DFT results

| formula | case | method | remark | (+1/-1) charge transition level above the VBM of 4H-SiC [eV] |
|---|---|---|---|---|
| V_Si near the nitrided SiO2/4H-SiC interface on the polar faces | 5.8 Å into the 4H-SiC from interface 1, the Si face, (0001), of 4H-SiC against nitrided SiO2, at a site bonded to 4 C | TASK | one site in one model; a metastable level in HSE06; the defect moves or rebonds away from this site; includes a wider rearrangement of the stack; the same calculation in HSE06 missed its lab check | 1.42 |